Within DFT-r2SCAN, BaPd3O4 (Pm-3n) (elements: metals) is found to have an energy cost of the most favourable interchange of two atoms of different species of 2.90 eV.